monoclinic SnZrS3Se in Cm, #8 by optPBE-vdW -> volume 25.1 Å³ per atom
1T-VSe2 in P-3m1, #164, +2% uniaxial strain along [0001] by rVV10 -> density of states within about 0.2 eV of the Fermi level 0.526 states/eV per atom, mean Fermi velocity 2.960 10⁵ m/s, spin polarisation near the Fermi level 2.08 %, largest spin moment on one atom 0.802 μB, energy relative to the unstrained cell 0.990 meV/atom, uniaxial stress, positive in tension 0.692 GPa
MAX-phase Nb2GaC, +2.4% biaxial strain in the (11-20) plane by PET-MAD-S 1.6 (machine-learned potential) -> lowest optical phonon at the zone centre (negative if imaginary) 71.74 cm⁻¹
orthorhombic CuGeO3 in Pmma, #51, +0.5% biaxial strain in the (001) plane by optB86b-vdW+U (remark: not the ground state) -> net moment 0.20 μB per atom
monoclinic PbSn2ZnSe3S in Cm, #8 by PBEsol -> volume 26.3 Å³ per atom
hexagonal WMoS4 in P-6m2, #187 by GFN1-xTB (tight binding) (remark: doubtful: it relaxed to a cell whose proportions differ from the given one's by over 8%) -> calculated smallest direct gap 1.125 eV [measured: Mo0.5W0.5S2 (alloy, P63/mmc): smallest direct gap = 1.86 eV (300 K, A exciton transition energy, exciton binding not added)]
rhombohedral Mg2Cd3SSe4 in R3m, #160, +1.5% biaxial strain in the (0001) plane by r2SCAN+D3(BJ) -> calculated smallest direct gap 1.605 eV
monoclinic BaZrAs2O8 in C2/m, #12 by LDA -> calculated band gap 3.72 eV
tetragonal Ir2RhCu in I-4m2, #119, on the lattice of Ir2RhPt by r2SCAN -> resistivity from phonons at 300 K (in the basal plane) 12.63 μΩ cm, resistivity from phonons at 300 K (along c) 42.22 μΩ cm, electron-phonon coupling constant λ 0.447, electrons' mean free path at 300 K 4.709 nm
rhombohedral BSe in R-3m, #166 by rev-vdW-DF2 -> lowest optical phonon at the zone centre (negative if imaginary) 126.6 cm⁻¹, mean lattice thermal conductivity at 300 K 72.51 W/(m K), lattice thermal conductivity across the c axis at 300 K 106.6 W/(m K), lattice thermal conductivity along the c axis at 300 K 4.261 W/(m K), mean lattice thermal conductivity at 300 K with a single isotope of each element 149.4 W/(m K)
Y4NiCu3 in P4/mmm by PET-OMat-S (machine-learned potential) -> volume 20.5 Å³ per atom
hexagonal W6Ge2P in P-62m, #189 by r2SCAN -> density of states within about 0.2 eV of the Fermi level 0.718 states/eV per atom
monoclinic KNa2POS3 in Cm, #8 by r2SCAN -> energy of formation -1.43 eV per atom
tetragonal Ca3AsIBr2 in P4/mmm, #123 by r2SCAN -> calculated band gap 1.77 eV
tetragonal Ta3In in P4/mmm, #123, +1.2% biaxial strain in the (100) plane by PET-MAD-S 1.6 (machine-learned potential) -> volume 18.8 Å³ per atom
rhombohedral CdAl4Sb4S in R3m, #160 by PBEsol (remark: doubtful) -> mean electronic relative permittivity 10.85, long-wavelength refractive index (mean over directions) 3.294
orthorhombic WTiMo2Te8 in Pmm2, #25, at 2 GPa by HSE06 -> density of states within about 0.4 eV of the Fermi level 0.258 states/eV per atom
zinc-blende SrO in F-43m by PBEsol -> energy relative to the rocksalt structure 183.1 meV/atom
rhombohedral MgBe2Zn2Te5 in R3m, #160 by HSE06 -> calculated band gap 2.77 eV
monoclinic ClF in P2_1/c, #14, at 1.5 GPa by LDA -> calculated band gap 1.42 eV
rhombohedral Rb2AuBr in R-3m, #166, on the lattice of Rb2AuCl by HSE06 -> mean distance to the nearest neighbour 3.427 Å, mean distance from the Br site to its 6 nearest neighbours 3.412 Å
TaRh2Al in Fm-3m by RPA@PBEsol (remark: doubtful: it includes the strain energy of another functional's geometry) -> energy of formation -0.68 eV per atom
hexagonal RbIn2TlSe4 in P-6m2, #187, -2% biaxial strain in the (10-10) plane by PBEsol -> energy relative to the unstrained cell 5.047 meV/atom, mean in-plane stress, positive in tension -1.518 GPa
CdZn2Se3 in P3m1 by PBEsol (remark: doubtful) -> lattice thermal conductivity along the c axis at 300 K 4.305 W/(m K)
trigonal Y2Pt3CuAl2 in P3m1, #156 by PET-OMat-S (machine-learned potential) -> energy of formation -1.02 eV per atom
orthorhombic Sr2GaSi3 in Pmm2, #25 by mBEEF -> energy of formation -0.37 eV per atom
tetragonal Hf5Cd in P4/mmm, #123 by optB88-vdW -> density of states within about 0.4 eV of the Fermi level 1.148 states/eV per atom
monoclinic Ba2InSn3 in Cm, #8 by HSEsol -> volume 32.5 Å³ per atom
orthorhombic KLiCu2Br4 in I222, #23, -0.5% uniaxial strain along [010] by PBEsol -> lowest optical phonon at the zone centre (negative if imaginary) 29.20 cm⁻¹
Cd3Zn2Se2Te3 in R3m, -0.75% biaxial strain in the (0001) plane by Stillinger-Weber (force field) -> energy relative to the unstrained cell 0.959 meV/atom, mean in-plane stress, positive in tension -0.701 GPa
tetragonal Sc3AuIn2 in P4/mmm, #123 by PET-OMat-S (machine-learned potential) -> energy of formation -0.57 eV per atom
monoclinic PbCO2Cl in C2/m, #12, +2% biaxial strain in the (010) plane, other dimensions held by SOGGA -> mean electronic relative permittivity 4.443, long-wavelength refractive index (mean over directions) 2.108